When S_As-V_Ga in CuAu-I ordered In0.5Ga0.5As (In and Ga in alternate (001) planes (the real alloy is mostly random), charge -2, atom: As with 1 Ga at 2.43 Å and 2 In at 2.59 Å, 2.2 Å from the defect) is calculated with PBEsol ΔSCF on r2SCAN geometries (remark: such values missed their lab check; one k-point can split like atoms by about 0.3 eV), the As 3d core-level shift relative to the perfect crystal is -0.91 eV.
When the point defect Hg_Ga in zinc-blende GaAs (charge -1, atom: As with 3 Ga at 2.41 Å and 1 Hg at 2.59 Å, 2.6 Å from the defect) is calculated with PBEsol ΔSCF on r2SCAN geometries (remark: such values missed their lab check; one k-point can split like atoms by about 0.3 eV), the As 3d core-level shift relative to the perfect crystal is -0.50 eV.
We ran r2SCAN ΔSCF on Te_As-V_As in zinc-blende AlAs (charge 0, atom: As with 4 Al at 2.44 to 2.46 Å, 4.1 Å from the defect) (remark: such values missed their lab check; one k-point can split like atoms by about 0.3 eV) and found that its As 3d core-level shift relative to the perfect crystal is -0.20 eV, its initial-state contribution to the As 3d core-level shift relative to the perfect crystal is -0.15 eV and its final-state term of the As 3d CLS (referenced to the defect-free bulk) is -0.05 eV.